[r²SCAN+rVV10] non-crystalline InGaZnO₄ carrying 6.9 OH per nm² of surface, surface Ga atom (bonded to 4 O, and to O of the adsorbate; 2.6 Å below the adsorbate-free surface's top heavy atom) beside intact adsorbed H2O, surface concentration Γ = 0.86 nm⁻² (remark: one small patch, and a learned potential made the glass; the surface is metastable, as it has a lower form): smallest bonded Ga–O distance = 1.85 Å, maximum Ga–O bond length = 1.93 Å, r(Ga_surf–O_ads) = 2.19 Å